Task: estimate the PBE0-D3(BJ)//ωB97X-D3(BJ) result for the gas-phase dissociation Mg(EtCp)F → Mg(EtCp) + F (remark: not checked against measurements).
Answer: BDE(0 K) 5.87 eV

Q: What does CCSD(T)//ωB97X-D3(BJ) give for the gas-phase dissociation SnMe3(GeH3) → SnMe3 + GeH3 (remark: not checked against measurements)?
A: The BDE(0 K) is 2.83 eV.

Q: What does ωB97M-V//ωB97X-D3(BJ) give for the gas-phase dissociation Ni(vtms)(CO)3 → Ni(vtms)(CO)2 + CO (vtms: vinyltrimethylsilane) (remark: not checked against measurements)?
A: The BDE(0 K) is 0.55 eV.

Task: estimate the PBE0-D3(BJ)//ωB97X-D3(BJ) result for the splitting of a free PH2(NiPr2) molecule into neutral PH(NiPr2) and H fragments (remark: not checked against measurements).
Answer: BDE(0 K) 2.94 eV

Q: What does B2GP-PLYP-D3(BJ)//ωB97X-D3(BJ) give for the gas-phase dissociation Ti(OMe)4(NHMe2) → Ti(OMe)4 + HNMe2 (remark: not checked against measurements)?
A: The BDE(0 K) is 0.64 eV.

Q: What does CCSD(T)//ωB97X-D3(BJ) give for Mn(O2CH)2 → Mn(O2CH) + O2CH (gas phase) (remark: not checked against measurements)?
A: The BDE(0 K) is 5.11 eV.

Task: estimate the B2GP-PLYP-D3(BJ)//ωB97X-D3(BJ) result for the gas-phase dissociation AlMe2(hmds) → AlMe(hmds) + CH3 (hmds: bis(trimethylsilyl)amido) (remark: not checked against measurements).
Answer: BDE(0 K) 3.53 eV

Q: What does ωB97M-V//ωB97X-D3(BJ) give for the gas-phase dissociation NbCl5(PMe3) → NbCl4(PMe3) + Cl (remark: not checked against measurements)?
A: The BDE(0 K) is 2.82 eV.

Task: estimate the B2GP-PLYP-D3(BJ)//ωB97X-D3(BJ) result for the gas-phase dissociation Sb(SiMe3)Cl2 → SbCl2 + SiMe3 (remark: not checked against measurements).
Answer: BDE(0 K) 2.59 eV

Task: estimate the r2SCAN-D4//ωB97X-D3(BJ) result for the gas-phase dissociation LaCl2(NiPr2) → LaCl2 + NiPr2 (remark: not checked against measurements).
Answer: BDE(0 K) 3.52 eV

Task: estimate the CCSD(T)//ωB97X-D3(BJ) result for the gas-phase dissociation Y(vinyl)3 → Y(vinyl)2 + C2H3 (remark: not checked against measurements).
Answer: BDE(0 K) 3.54 eV

Task: estimate the B2GP-PLYP-D3(BJ)//ωB97X-D3(BJ) result for the gas-phase dissociation SnMe3(NiPr2) → SnMe3 + NiPr2 (remark: not checked against measurements).
Answer: BDE(0 K) 2.72 eV

Q: What does PBE0-D3(BJ)//ωB97X-D3(BJ) give for the gas-phase dissociation RhCp(CO)(NCMe) → RhCp(NCMe) + CO (NCMe: acetonitrile) (remark: not checked against measurements)?
A: The BDE(0 K) is 1.84 eV.

Task: estimate the CCSD(T)//ωB97X-D3(BJ) result for the gas-phase dissociation AlBr3(PMe3) → AlBr2(PMe3) + Br (remark: not checked against measurements).
Answer: BDE(0 K) 4.52 eV

Q: What does PBE0-D3(BJ)//ωB97X-D3(BJ) give for the gas-phase dissociation SeMe(NiPr2) → SeMe + NiPr2 (remark: not checked against measurements)?
A: The BDE(0 K) is 1.90 eV.

Q: What does B2GP-PLYP-D3(BJ)//ωB97X-D3(BJ) give for the gas-phase dissociation PtCp2 → PtCp + Cp (remark: not checked against measurements)?
A: The BDE(0 K) is 3.72 eV.

Q: What does CCSD(T)//ωB97X-D3(BJ) give for the gas-phase dissociation AcOnBu → CH3CH2CH2CH2O + CH3CO (parent molecule: butyl acetate) (remark: not checked against measurements)?
A: The BDE(0 K) is 4.27 eV.

Task: estimate the r2SCAN-D4//ωB97X-D3(BJ) result for the gas-phase dissociation VH(vinyl)3 → VH(vinyl)2 + C2H3 (remark: not checked against measurements).
Answer: BDE(0 K) 2.24 eV

Q: What does ωB97M-V//ωB97X-D3(BJ) give for the gas-phase dissociation AsCl2(OiPr) → AsCl(OiPr) + Cl (remark: not checked against measurements)?
A: The BDE(0 K) is 3.41 eV.

Task: estimate the CCSD(T)//ωB97X-D3(BJ) result for the gas-phase dissociation Zr(MeCp)(OMe) → Zr(MeCp) + OCH3 (remark: not checked against measurements; a ground state's spin is unsure).
Answer: BDE(0 K) 5.39 eV

Task: estimate the r2SCAN-D4//ωB97X-D3(BJ) result for the gas-phase dissociation SeMe(NEt2) → SeMe + NEt2 (remark: not checked against measurements).
Answer: BDE(0 K) 1.78 eV

Task: estimate the CCSD(T)//ωB97X-D3(BJ) result for the gas-phase dissociation Si(OMe)2(OiPr) → Si(OMe)2 + OiPr (remark: not checked against measurements).
Answer: BDE(0 K) 2.94 eV

Q: What does CCSD(T)//ωB97X-D3(BJ) give for the gas-phase dissociation SnCl3(NMe2) → SnCl2(NMe2) + Cl (remark: not checked against measurements)?
A: The BDE(0 K) is 3.36 eV.

Task: estimate the PBE0-D3(BJ)//ωB97X-D3(BJ) result for the gas-phase dissociation Ti(OtBu)4 → Ti(OtBu)3 + OtBu (remark: not checked against measurements).
Answer: BDE(0 K) 4.08 eV

Task: estimate the CCSD(T)//ωB97X-D3(BJ) result for the gas-phase dissociation Mo(CO)3(PH3) → Mo(CO)2(PH3) + CO (remark: not checked against measurements).
Answer: BDE(0 K) 1.86 eV

Q: What does B2GP-PLYP-D3(BJ)//ωB97X-D3(BJ) give for the gas-phase dissociation Y(NH2)(OiPr)2 → Y(NH2)(OiPr) + OiPr (remark: not checked against measurements)?
A: The BDE(0 K) is 4.93 eV.

Task: estimate the PBE0-D3(BJ)//ωB97X-D3(BJ) result for the gas-phase dissociation Hf(NMe2)3(SMe) → Hf(NMe2)3 + SMe (remark: not checked against measurements).
Answer: BDE(0 K) 4.02 eV

Task: estimate the ωB97M-V//ωB97X-D3(BJ) result for the gas-phase dissociation BMe2Ph → BMePh + CH3 (remark: not checked against measurements).
Answer: BDE(0 K) 4.51 eV

Task: estimate the r2SCAN-D4//ωB97X-D3(BJ) result for the gas-phase dissociation TiCl3(hfac) → TiCl3 + hfac (hfac: hexafluoroacetylacetonato) (remark: not checked against measurements).
Answer: BDE(0 K) 4.02 eV

Task: estimate the ωB97M-V//ωB97X-D3(BJ) result for the gas-phase fragmentation of Cr(C6H6) into atomic chromium and C6H6 (remark: not checked against measurements).
Answer: BDE(0 K) 0.06 eV

Task: estimate the PBE0-D3(BJ)//ωB97X-D3(BJ) result for the gas-phase dissociation Ir(iPr-amd)(C2H4) → Ir(iPr-amd) + C2H4 (iPr-amd: N,N'-diisopropylacetamidinato) (remark: not checked against measurements).
Answer: BDE(0 K) 2.69 eV

Q: What does r2SCAN-D4//ωB97X-D3(BJ) give for the gas-phase dissociation MnCp(CO)(N2) → MnCp(CO) + N2 (remark: not checked against measurements; a ground state's spin is unsure)?
A: The BDE(0 K) is 0.77 eV.